Calculated properties

Calculations on a (010) slab of Ag2InSn (about 10 Å thick, orientation given in the ordered crystal's axes, with antimony in place of the outermost indium) with DFT-PBEsol yield a work function Φ of 4.27 eV.

With DFT-PBE, we obtain for a (010) film of Pt2GeSi (about 12 Å thick (on the ordered crystal's own axes), with Pb for the outermost Ge) a work function Φ of 4.06 eV.

With r²SCAN+rVV10, we obtain for a (1 1 0)-oriented surface of CrFeRh2 in Pmmm (slab thickness = 4.2 Å) (remark: doubtful) a work function Φ of 4.72 eV.

Calculations on a (1 1 0)-oriented surface of L10 AuPd (slab thickness = 10.0 Å) with DFT (LDA) yield a work function Φ of 5.72 eV.